ZrSSe (Imma), (110) surface, 10.7 Å film by RPBE => electron affinity χ 4.96 eV
trigonal Ga2InN3 (P3m1), Zn_Ga defect (site 3 of 4), 1/12 substitution by PBEsol (remark: doubtful) => M_tot per cell 0.245 μB, largest single-site spin moment (m_max) 0.028 μB